HSE06 + spin-orbit coupling gives Bi3SeS3 (P21/m, monoclinic) a ratio of electrical conductivity to relaxation time along the highest-conductivity axis at 300 K without doping of 410 ×10¹⁸ per Ω m s, a ratio of electrical conductivity to relaxation time along the highest-conductivity axis at 600 K without doping of 400 ×10¹⁸ per Ω m s, a ratio of electrical conductivity to relaxation time along the highest-conductivity axis at 900 K without doping of 390 ×10¹⁸ per Ω m s, a relaxation-time-normalized conductivity at 300 K (undoped, second-highest principal value) of 260 ×10¹⁸ per Ω m s, a relaxation-time-normalized conductivity at 600 K (undoped, second-highest principal value) of 260 ×10¹⁸ per Ω m s and a relaxation-time-normalized conductivity at 900 K (undoped, second-highest principal value) of 250 ×10¹⁸ per Ω m s.
r2SCAN meta-GGA predicts that Ba3AgSbO6 (R-3c) (at 300 K) has a phonon frequency below which 50% of the heat is carried for a grain size of 100 nm of 63 1/cm and a phonon frequency below which 90% of the heat is carried for a grain size of 100 nm of 270 1/cm.
r²SCAN+U gives ZrVSi2O7 (C2, monoclinic) (at a temperature of 600 K) a lattice thermal conductivity along the a axis of 3.8 W/(m K), a b-direction phonon thermal conductivity k_ph of 3.4 W/(m K) and a κ_L along c of 3.6 W/(m K).
r²SCAN + spin-orbit coupling predicts that electrons in Ba2AlSbO6 (Fm-3m) has a thermoelectric power at 900 K and a carrier density of 1e+18 cm⁻³ of -475 μV/K, a thermoelectric power at 900 K and a carrier density of 1e+19 cm⁻³ of -280 μV/K and a thermoelectric power at 900 K and a carrier density of 1e+20 cm⁻³ of -113 μV/K.